First-principles data

When the band of the antisymmetric deformation of CH3 bonded to C (6 modes per cell) at the reacting site after the step O-HfCl3* + tBuOH → O-HfCl2(OtBu)* + HCl (earlier: HfCl4 binds at O-H and loses Cl as HCl) on SiO₂(101) (α-cristobalite, 4.9 single silanols/nm²) (cell covering 1.6 square nanometres) is calculated with r2SCAN+rVV10 (remark: such values missed their lab check in r2SCAN+rVV10; the product may have lower forms), the harmonic wavenumber of the band's lowest mode is 1461 cm-1, the harmonic wavenumber of the band's highest mode is 1504 cm-1, the harmonic wavenumber (as seen by a field normal to the surface) is 1498 cm-1 and the harmonic wavenumber (as seen by a field parallel to the surface) is 1493 cm-1.